Simulation summary

- monoclinic ZrO2 [P21/c], Ge on Zr's site next to interstitial O, charge +1, spin 1/2, about C1 symmetry, nucleus: Zr with 8 O at 2.07 to 2.83 Å, 2.21 Å from the atom with the most spin: r2SCAN on HSE06 geometries (remark: the isotropic part is numerically unsure by about 3 MHz; the isotropic part lacks core polarization; in a test radical the isotropic part was over 25% off the all-electron value) a_iso(⁹¹Zr) -0.28 MHz
- HZO [Pc], Si_{Hf}-C_{O} pair, polar orthorhombic phase, Hf and Zr in alternate (001) planes, charge +1, spin 1/2, on the O site with 2 Hf and 1 Zr at a mean 2.11 Å, about C1 symmetry, nucleus: Zr with 7 O at 2.02 to 2.87 Å and 1 C at 2.45 Å, 2.45 Å from the atom with the most spin: PBEsol on HSE06 geometries (remark: the isotropic part is numerically unsure by about 3 MHz; the isotropic part lacks core polarization) a_iso(⁹¹Zr) 11.4 MHz